Computed values

| crystal | space group | case | theory | remark | formation energy with Fermi level in mid gap [eV] | most stable charge with Fermi level in mid gap [e] | formation energy with Fermi level at valence band top (charge +1) [eV] |
|---|---|---|---|---|---|---|---|
| tetragonal BaTiO3 | P4mm | interstitial Na, with the pure elements as reservoirs | DFT-HSE06 | the perfect host is probably unstable at 0 K; a lower state may be missing; not checked against measurements | 1.52 | 1 | -0.17 |